Computed values

We ran hybrid DFT (HSE06) on tetragonal copper cadmium germanium selenide (-3.6% biaxial strain in the (001) plane, other dimensions held) and found that its calculated lowest direct band-gap energy E_dir is 1.187 eV, its strain energy per atom is 28.92 meV per atom and its ⟨σ_∥⟩ (tension positive) is -5.791 GPa. In experiments on unstrained Cu2CdGeSe4 (α, stannite type, I-42m), the band gap is 1.2 eV.

We ran PBE0@PBE on sodium hexafluoroantimonate(V) [R3̄] (on the lattice of NaBiF6) and found that its calculated lowest direct band-gap energy E_dir is 8.517 eV.